Calculated properties

Compound & Symmetry & Case & Functional & Result \\
\hline
(001)-oriented OS2Y2 surface & P21/c & 13.4-Å-thick slab & HSE06 & avg. NN distance r_NN 2.397 Å; film thickness (nucleus to nucleus) 13.05 Å; closest atom–atom distance 2.146 Å \\
(11-20)-oriented KO3Ta surface & R-3 & 8.1-Å-thick slab & HSE06 & avg. NN distance r_NN 2.057 Å; film thickness (nucleus to nucleus) 7.977 Å; closest atom–atom distance 1.782 Å \\
Y8FeGa2 & C2/m & (110) surface, 14.3 Å film & r2SCAN & avg. NN distance r_NN 2.851 Å; film thickness (nucleus to nucleus) 13.91 Å; closest atom–atom distance 2.600 Å \\
Fr2Se & - & (110) surface slab, about 15 Å thick, with cesium in place of the outermost francium & PBEsol & avg. NN distance r_NN 3.576 Å; distance between the outermost atomic planes 11.84 Å; nearest-neighbour separation between a substitutional atom and the host film 3.572 Å \\
ScSeCl & Pmmn & sheet, 2 layers & HSE06+D3 & avg. NN distance r_NN 2.566 Å; distance between the outermost atomic planes 13.14 Å; average layer spacing d_avg 7.636 Å \\
(001)-oriented Al8Ir2V surface & Immm & 5.5-Å-thick slab & r2SCAN & avg. NN distance r_NN 2.523 Å; film thickness (nucleus to nucleus) 4.011 Å; closest atom–atom distance 2.473 Å \\
(100)-oriented CdHg4Se2Te3 surface & I-4m2 & 6.8-Å-thick slab & r2SCAN & avg. NN distance r_NN 2.708 Å; film thickness (nucleus to nucleus) 5.129 Å; closest atom–atom distance 2.631 Å \\
(111)-oriented CrV surface & Fd-3m & 10.0-Å-thick slab & r2SCAN & avg. NN distance r_NN 2.367 Å; film thickness (nucleus to nucleus) 8.552 Å; closest atom–atom distance 2.181 Å \\
(110)-oriented AgCa2Y surface & P4mm & 5.2-Å-thick slab & r2SCAN & avg. NN distance r_NN 3.115 Å; film thickness (nucleus to nucleus) 2.675 Å; closest atom–atom distance 2.841 Å \\
(010)-oriented As2AuIn surface & C2/m & 3.7-Å-thick slab & r2SCAN & avg. NN distance r_NN 2.590 Å; film thickness (nucleus to nucleus) 2.747 Å; closest atom–atom distance 2.499 Å \\
Sb2Sc2Se3Te3 & Cm & nanosheet, 2 layers thick & r²SCAN+D3(BJ) & avg. NN distance r_NN 2.817 Å; distance between the outermost atomic planes 16.93 Å; average layer spacing d_avg 9.954 Å \\
(010)-oriented Mg3S5SeZn3 surface & Cm & 5.9-Å-thick slab & HSE06 & avg. NN distance r_NN 2.324 Å; film thickness (nucleus to nucleus) 4.218 Å; closest atom–atom distance 2.252 Å \\
(110)-oriented Ba4Mg5Y surface & P4/mmm & 11.6-Å-thick slab & r2SCAN & avg. NN distance r_NN 3.471 Å; film thickness (nucleus to nucleus) 9.703 Å; closest atom–atom distance 3.116 Å \\
(11-20)-oriented In4MgNi2 surface & R-3m & 10.7-Å-thick slab & r2SCAN & avg. NN distance r_NN 2.603 Å; film thickness (nucleus to nucleus) 8.743 Å; closest atom–atom distance 2.533 Å \\
YBiO4 & P2/c & (001) surface, 8.2 Å film & r2SCAN & avg. NN distance r_NN 2.062 Å; film thickness (nucleus to nucleus) 7.543 Å; closest atom–atom distance 2.003 Å \\
(001)-oriented RhTa surface & P4/nmm & 11.9-Å-thick slab & r2SCAN & avg. NN distance r_NN 2.593 Å; film thickness (nucleus to nucleus) 9.876 Å; closest atom–atom distance 2.512 Å \\